Task: estimate the r²SCAN, harmonic result for Sb2O2S in Pnnm.
Answer: minimum optical phonon frequency at q = 0 (r2SCAN, imaginary given as negative) -123 1/cm, highest optical phonon frequency at the Gamma point calculated with r2SCAN without LO/TO splitting 634 1/cm, lowest phonon frequency at cell-doubling wave vectors from r2SCAN (negative values denote imaginary modes) -118 1/cm, r2SCAN imaginary soft-mode frequency (most negative value, 0 if none) -123 1/cm and highest phonon frequency calculated with r2SCAN 634 1/cm

Q: What does DD-RSH-CAM give for TaNdO4 in C2/c (remark: 4f levels left out)?
A: The calculated excess of the smallest direct bandgap over the fundamental bandgap at the DD-RSH-CAM level is 0.18 eV.

Task: estimate the r²SCAN result for Bi2Sc3S in Immm.
Answer: calculated bandgap energy 0.00 eV

Q: What does HSE give for Ge4Se9 in Pca21?
A: The calculated bandgap energy is 2.32 eV.

Task: estimate the r²SCAN result for the (100) surface of Hg2MoO6Se in Pbcm.
Answer: ionisation energy 6.65 eV

Q: What does r²SCAN give for Os2Zr4N in Fd-3m?
A: The mean atomic volume is 17.0 Å^3/atom.

Q: What does r²SCAN give for AlCo2Ge in Fm-3m?
A: The maximum local moment m_max is 0.80 μ_B, the magnetization is 0.34 T, the absolute spin polarisation at the Fermi level is 43 % and the magnetic energy difference ΔE = E_other − EFM (lowest-energy other order) is 54 meV per magnetic atom.

Task: estimate the r²SCAN result for the (010) surface of ZrHf2C2 in C2/m.
Answer: E_vac − EF 3.28 eV